{"compound": "wurtzite ZnO", "system": "Al–Ag complex (Al_Zn–Ag_Zn), charge +1, C1 symmetry, local vibrational mode: the 2nd highest of 8, mainly a stretch of O-Al", "method": "HSE06 at r2SCAN's lattice", "remark": "its lab check passed, but had no case like this", "vibrational frequency in the harmonic approximation [cm^-1]": 701}
{"compound": "one Ne atom on free-standing monolayer 1H-WS2 with a vacancy of one W and three of its S neighbours (cut from the upper face)", "system": "activated complex for permeation", "method": "r2SCAN+rVV10", "remark": "the defect has reconstructed, with an atom moved to another site", "calculated gap between the highest occupied and lowest unoccupied states at Γ for a sheet supercell of 77 atoms [eV]": 0.60}
{"compound": "RuAl", "space_group": "Pm-3m", "system": "randomly distributed Al vacancies, 12% Al-site defects, equivalent to 6.1 in every 100 lattice sites, spins initialized ferromagnetically", "method": "PBEsol", "remark": "relaxed without spin", "atomic RMSD from ideal lattice sites [Å]": 0.14, "largest eigenvalue of the strain tensor relative to the volume-matched perfect crystal, in any cell, accurate to within 2 points [%]": 0.5}
{"compound": "4H-SiC", "system": "C–Sc complex (C_i–Sc_Si), Si_k site, net magnetic moment 0 μB when the charge is +3 and 1 μB when it is +2", "method": "HSE06", "remark": "the same atoms are lower as another defect; one charge is never the lowest (negative U); an unsure charge correction; such values missed their lab check", "PL band width W(0 K) for electron capture by the +3 state [eV]": 0.46}